[LDA] GeSi₂C₃ (Cm), neutral carbon-site vacancy (V_{C}) (site 3 of 3), 54-atom cell, from the pure elements (remark: doubtful: it includes the strain energy of another functional's geometry): defect formation energy = 2.3 eV
[BLYP] Mg₅Pt₆Ni (Immm), neutral boron interstitial defect (Bᵢ), 36-atom cell, from the pure elements (remark: doubtful: it includes the strain energy of another functional's geometry): defect formation energy = 0.3 eV
[PET-OMat-S (machine-learned potential)] Ti2PdCu2 (P4/nmm), neutral Ti-on-Pd antisite, 40-atom cell, from the pure elements: defect formation energy = 1.7 eV
[WC] Ge₅Si₇ (P2), neutral germanium-site vacancy (V_{Ge}) (site 3 of 3), 48-atom cell, Ge-rich (remark: doubtful: it includes the strain energy of another functional's geometry): defect formation energy = 3.3 eV
[PBEsol] LaRuIrP₂ (P4/nmm), neutral lanthanum self-interstitial (Laᵢ), 30-atom cell, from the pure elements: defect formation energy = 6.5 eV
[r2SCAN] Ga₆P₃As₂Sb (Pmm2), neutral phosphorus-site vacancy (V_{P}) (site 3 of 3), 24-atom cell, from the pure elements: defect formation energy = 3.0 eV
[MACE-MPA-0 (machine-learned potential)] SrAg₂Si₂ (I4/mmm), neutral silver on the silicon site (Ag_{Si}), 25-atom cell, from the pure elements: defect formation energy = 0.6 eV
[r2SCAN] Zr₄Ag (I4/mmm), neutral carbon interstitial defect (Cᵢ), 25-atom cell, Zr-rich: defect formation energy = -1.6 eV
[HSE06+D3(BJ)] AgAuS (P2₁/m), neutral gold-site vacancy (V_{Au}), 36-atom cell, from the pure elements (remark: doubtful: it includes the strain energy of another functional's geometry): defect formation energy = 1.5 eV
[LDA] ordered Ta₁.₅Nb₀.₅O₅ (P1), neutral tantalum-site vacancy (V_{Ta}) (site 1 of 3), 28-atom cell, from the pure elements (remark: doubtful: it includes the strain energy of another functional's geometry): defect formation energy = 14.1 eV
[HSE06] ordered Ge₀.₂₅Si₀.₇₅ (Pm), neutral silicon-site vacancy (V_{Si}) (site 10 of 12), 32-atom cell, Ge-rich (remark: doubtful: it includes the strain energy of another functional's geometry): defect formation energy = 3.2 eV
[r²SCAN+rVV10] Ta2NbWC2 (P3m1), neutral W interstitial, 24-atom cell, from the pure elements: defect formation energy = 8.8 eV
[HSE06] Sc₄IrPd₃ (P4/mmm), neutral iridium on the scandium site (Ir_{Sc}) (next to 4 Ir, 4 Pd and 6 Sc), 32-atom cell, from the pure elements (remark: doubtful: it includes the strain energy of another functional's geometry): defect formation energy = 2.5 eV
[HSE06+D3(BJ)] In₂GaSe₂S (P3m1), neutral selenium-site vacancy (V_{Se}) (site 3 of 4), 36-atom cell, from the pure elements (remark: doubtful: it includes the strain energy of another functional's geometry): defect formation energy = 3.5 eV
[r2SCAN] YSc4AlN6 (Pm), neutral Al-on-Sc antisite (site 2 of 4), 24-atom cell, from the pure elements: defect formation energy = 2.2 eV
[LDA] WC-type ZrSe, neutral oxygen interstitial defect (Oᵢ), 54-atom cell, Se-rich (remark: doubtful: it includes the strain energy of another functional's geometry): defect formation energy = -4.6 eV
[PBEsol] ordered InP₀.₅Sb₀.₅ (P1), neutral phosphorus-site vacancy (V_{P}) (site 1 of 2), 36-atom cell, from the pure elements (remark: doubtful): defect formation energy = 1.7 eV
[r²SCAN+SOC] CaPdRuGe₂ (I-4m2), neutral calcium-site vacancy (V_{Ca}), 25-atom cell, from the pure elements (remark: doubtful: it includes the strain energy of another functional's geometry): defect formation energy = 3.3 eV
[LDA] Zr₅Sb₃Se (P6₃/mcm), neutral selenium self-interstitial (Seᵢ), 36-atom cell, from the pure elements (remark: doubtful: it includes the strain energy of another functional's geometry): defect formation energy = 2.0 eV
[HSE06] SrPtCuAl5 (Imm2), neutral Al-on-Pt antisite, 32-atom cell, from the pure elements (remark: doubtful: it includes the strain energy of another functional's geometry): defect formation energy = 3.2 eV
[r2SCAN] Sc₃ZrO₆ (P2₁/m), neutral scandium-site vacancy (V_{Sc}) (site 1 of 3), 40-atom cell, from the pure elements: defect formation energy = 3.6 eV
[r2SCAN] Hf₂Zr₃Sb₃ (P6₃/mcm), neutral hydrogen interstitial defect (Hᵢ), 32-atom cell, from the pure elements: defect formation energy = -0.9 eV
[HSE06] scheelite-type yttrium orthovanadate, neutral yttrium-site vacancy (v_{Y}), 24-atom cell, from the pure elements (remark: doubtful: it includes the strain energy of another functional's geometry): defect formation energy = 16.3 eV
[r2SCAN] Hf5VC2N4 (P3m1), neutral N-on-C antisite (next to 3 Hf and 3 V), 48-atom cell, from the pure elements (remark: doubtful: the cells may differ in a second way, such as a distortion that only some of them made, so their differences needn't come from the stated change): defect formation energy = -2.0 eV